Simulation summary

Calculations on Ag$_{3}$Al$_{2}$Sr in P6/mmm, #191 (uniaxial [0001] strain of +3%) with DFT-PBEsol yield a density of states within about 0.2 eV of the Fermi energy of 0.455 states/eV per atom and a uniaxial normal stress (compression negative) of 3.104 GPa.

Calculations on Hf$_{5}$Zn$_{3}$ in P4/mmm, #123 (-3% biaxial strain parallel to (001), zero out-of-plane strain) with OFR2 (remark: doubtful: the k-mesh, or the interpolation on it, may be too coarse) yield a density of states within about 0.2 eV of the Fermi energy of 0.592 states/eV per atom.

With TPSS, we obtain for Pd$_{6}$ScTi in P4/mmm, #123 ((001)-plane biaxial strain: -1%) (remark: doubtful) a density of states within about 0.2 eV of the Fermi energy of 0.502 states/eV per atom.

Calculations on Ga$_{2}$Ti in Cmmm, #65 with AM05 yield a density of states within about 0.2 eV of the Fermi energy of 0.399 states/eV per atom.

Calculations on Ca$_{6}$La in R$\bar{3}$, #148 with DFT-PBEsol yield a density of states within about 0.2 eV of the Fermi energy of 1.563 states/eV per atom.

Calculations on InAl3NSb3 in R3m with DFT-PBEsol yield a density of states within about 0.2 eV of the Fermi energy of 0.129 states/eV per atom.

Calculations on Pt$_{2}$S$_{2}$Se$_{4}$Ti in P3m1, #156 with HSE06+D3(BJ) yield a density of states within about 0.2 eV of the Fermi energy of 0.106 states/eV per atom.

With DFT (r2SCAN), we obtain for Pd$_{5}$Zn$_{3}$ in Cmmm, #65 ((010)-plane biaxial strain: -3%) a density of states within about 0.2 eV of the Fermi energy of 0.304 states/eV per atom, an elastic strain energy of 19.60 meV atom⁻¹ and an avg. in-plane stress (+ = tension) of -7.851 GPa.